## orthorhombic TaW₂Mo [Immm]
HSE06 results
ΔEf: -0.13 eV atom⁻¹

## tetragonal AgAuZnSiSe₄ [I4̄]
PET-MAD-S 1.6+D3(BJ) (machine-learned potential) results
ΔEf: -0.34 eV atom⁻¹

## monoclinic W₂Ti₂Te₅Se₃ [Pm]
r2SCAN+rVV10 results
ΔEf: -0.57 eV atom⁻¹

## monoclinic In₄Al₂NSbAs₄ [Pm]
PBEsol results
ΔEf: -0.10 eV atom⁻¹

## CaMgSe2 [R-3m]
PET-OMat-S+D3(BJ) (machine-learned potential) results
ΔEf: -1.68 eV atom⁻¹

## rhombohedral ScCdAlO₄ [R3m]
PBEsol results
ΔEf: -2.64 eV atom⁻¹

## trigonal Pb₅SnSe₃Te₃ [P3m1]
PBEsol results
ΔEf: -0.43 eV atom⁻¹

## monoclinic CaICl [C2/m]
HSE06+D3(BJ) results
ΔEf: -2.41 eV atom⁻¹